{"formula": "LiZn2InS4", "sg": "I-42m", "xc": "r²SCAN", "formation energy relative to the convex hull [meV per atom]": 9, "cohesive energy [eV atom⁻¹]": 3.39, "calculated density [g/cm³]": 3.77}
{"formula": "Sr2PdCuAl4", "sg": "Amm2", "xc": "r²SCAN", "lightness (L*)": 73, "a*": 4, "CIE b*": -1, "CIELAB chroma C*": 4}
{"formula": "C14H13NOS", "sg": "P21", "xc": "HSE06", "theoretical band gap [eV]": 4.25}
{"formula": "Zr6C2NSe3", "sg": "C2/m", "xc": "r²SCAN", "imaginary part of the interband dielectric function at 0.5 eV": 25, "imaginary part of the interband dielectric function at 0.75 eV": 24, "imaginary part of the interband dielectric function at 1 eV": 23, "imaginary part of the interband dielectric function at 1.25 eV": 21, "imaginary part of the interband dielectric function at 1.5 eV": 14, "imaginary part of the interband dielectric function at 2 eV": 8.0}
{"formula": "CsLi6IrO6", "sg": "R-3m", "xc": "r²SCAN", "m_e* (DOS) [m_e]": 13, "CB effective density of states at 300 K [cm^-3]": 1.2e+21, "energy of the next same-spin conduction band above the lowest conduction band [eV]": 0.02, "hole mass [m_e]": 11, "valence-band density-of-states effective mass [m_e]": 12, "effective density of states in the valence band at 300 K [cm^-3]": 9.9e+20}
{"formula": "Ta5VIr2", "sg": "P-4m2", "xc": "r²SCAN", "imaginary part of the interband dielectric function at 3 eV": 19, "imaginary part of the interband dielectric function at 5 eV": 11}
{"formula": "CsUH2Cl8", "sg": "P-1", "xc": "r2SCAN+rVV10 shifted to the HSE06 gap", "n(0)": 1.72, "high-frequency dielectric constant": 2.97, "index of refraction n for 589 nm light": 1.75, "birefringence Δn at long wavelengths": 0.051, "optical birefringence at 589 nm": 0.054, "Abbe's number": 33}
{"formula": "NiGeP3", "sg": "Cc", "xc": "r²SCAN", "resistivity × MFP, worst axis [×10⁻¹⁶ Ω m²]": 28.8}
{"formula": "Y6C2ON2", "sg": "C2/m", "xc": "r²SCAN", "resistivity × MFP, worst axis [×10⁻¹⁶ Ω m²]": 64.3}
{"formula": "Sc6SnAs2S3", "sg": "C2/m", "xc": "r²SCAN", "Sc 3d projected DOS at the Fermi level (states/eV per Sc atom)": 0.59, "Sn 5s projected DOS at the Fermi level (states/eV per Sn atom)": 0.003, "Sn 5p projected DOS at the Fermi level (states/eV per Sn atom)": 0.30, "As 4s projected DOS at the Fermi level (states/eV per As atom)": 0.003, "As 4p projected DOS at the Fermi level (states/eV per As atom)": 0.070, "S 3p projected DOS at the Fermi level (states/eV per S atom)": 0.057}
{"formula": "Pb(BF4)Br", "sg": "C2/m", "xc": "r2SCAN+rVV10", "m_e* along b [m_e]": 0.71, "conduction-band effective mass at 20° from the c axis [m_e]": 1.2, "effective electron mass m*_e (∥ [101]) [m_e]": 1.4}
{"formula": "BaTi2As2", "sg": "I4/mmm", "xc": "r²SCAN", "resistivity × MFP, worst axis [×10⁻¹⁶ Ω m²]": 27.2}
{"formula": "V2Te9", "sg": "C2/c", "xc": "r2SCAN+rVV10", "electron band mass [m_e]": 0.69}
{"formula": "Li3In(PO4)2", "sg": "C2/m", "xc": "r²SCAN", "formation energy relative to the convex hull [meV per atom]": 19, "cohesive energy [eV atom⁻¹]": 5.04, "calculated density [g/cm³]": 3.81}
{"formula": "Ba2ScTaS6", "sg": "R-3m", "xc": "r²SCAN", "average atomic basin volume of barium from Bader analysis [Å^3]": 27.6, "average atomic basin volume of scandium from Bader analysis [Å^3]": 9.6, "average atomic basin volume of tantalum from Bader analysis [Å^3]": 11.5, "average atomic basin volume of sulfur from Bader analysis [Å^3]": 28.2}
{"formula": "Cs2NpO2(SO4)2", "sg": "P21/c", "xc": "r2SCAN+U", "average atomic basin volume of cesium from Bader analysis [Å^3]": 37.4, "average atomic basin volume of neptunium from Bader analysis [Å^3]": 14.3, "average atomic basin volume of sulfur from Bader analysis [Å^3]": 3.6, "average atomic basin volume of oxygen from Bader analysis [Å^3]": 17.2}